Simulation summary

| Crystal | Symmetry | Case | Method | Au–Si nearest-neighbour bond length for charge +1 [Å] | Au–Si nearest-neighbour bond length for charge -1 [Å] |
|---|---|---|---|---|---|
| beta-moly disilicide | P6_222, hexagonal | point defect Au_i | DFT-HSE06 | 2.20 | 2.21 |